First-principles data

tetragonal ordered Cd0.8Hg0.2O [I4/m, No. 87] by DFT (PBEsol) → volume 13.3 Å³/atom
monoclinic ordered Ga0.4Al0.6As0.2Sb0.8 [Cm, No. 8] by rSCAN (remark: doubtful: it includes the strain energy of another functional's geometry) → formation energy -0.30 eV/atom